Simulation summary

Task: estimate the MACE-MPA-0 (machine-learned potential) result for the nickel silicide NiSi₂ in I4/mcm (+2.4% biaxial strain in the (001) plane, other dimensions held).
Answer: energy relative to the unstrained cell 18.56 meV/atom and mean in-plane stress, positive in tension 9.321 GPa

Task: estimate the PET-OMat-S (machine-learned potential) result for NaH in Fm-3m (+2% biaxial strain in the (001) plane, other dimensions held).
Answer: energy relative to the unstrained cell 2.077 meV/atom and mean in-plane stress, positive in tension 1.080 GPa

Q: What does rigid-ion Morse (force field) give for the magnesium zinc aluminum oxide MgZnAl₄O₈ in F4̄3m (+2.4% biaxial strain in the (001) plane)?
A: The energy relative to the unstrained cell is 6.719 meV/atom and the mean in-plane stress, positive in tension is 4.661 GPa.

Q: What does PET-OMat-S (machine-learned potential) give for In₄Te₂SeS in Cm (-2.25% biaxial strain in the (100) plane)?
A: The energy relative to the unstrained cell is 4.926 meV/atom and the mean in-plane stress, positive in tension is -1.156 GPa.

Task: estimate the MACE-MPA-0 (machine-learned potential) result for the lanthanum yttrium ruthenium antimonide LaYRu₄Sb₄ in C2/m (-0.75% uniaxial strain along [001]).
Answer: energy relative to the unstrained cell 0.374 meV/atom and uniaxial stress, positive in tension -0.731 GPa

Q: What does EAM (force field) give for the Ti-Ta-Mo compound TiTaMo in Imma (+5.4% shear strain between [100] and [001])?
A: The energy relative to the unstrained cell is 13.35 meV/atom and the shear stress is 4.465 GPa.

Q: What does rev-vdW-DF2 give for hexagonal MoTe₂ (+3% biaxial strain in the (0001) plane)?
A: The energy relative to the unstrained cell is 19.81 meV/atom and the mean in-plane stress, positive in tension is 4.073 GPa.

Q: What does DFT-PBEsol give for rock-salt YN in Fm-3m (-1.6% biaxial strain in the (001) plane)?
A: The energy relative to the unstrained cell is 10.12 meV/atom and the mean in-plane stress, positive in tension is -6.992 GPa.

Q: What does CHGNet 0.3.0 (machine-learned potential) give for chalcopyrite CuGaS2 in I-42d (+2.4% biaxial strain in the (100) plane, other dimensions held)?
A: The energy relative to the unstrained cell is 9.561 meV/atom and the mean in-plane stress, positive in tension is 3.083 GPa.

Task: estimate the DFT-PBEsol result for Ba2LaNbO6 in C2/m (-2% biaxial strain in the (001) plane).
Answer: energy relative to the unstrained cell 7.407 meV/atom and mean in-plane stress, positive in tension -3.625 GPa

Q: What does rev-vdW-DF2 give for Hf₂ZrS₃Se₃ in P3m1 (-0.75% biaxial strain in the (0001) plane)?
A: The energy relative to the unstrained cell is 1.257 meV/atom and the mean in-plane stress, positive in tension is -0.967 GPa.

Task: estimate the Tersoff (force field) result for ordered Ge₀.₂₅Si₀.₇₅ in R3m (-1.5% biaxial strain in the (0001) plane).
Answer: energy relative to the unstrained cell 6.158 meV/atom and mean in-plane stress, positive in tension -3.242 GPa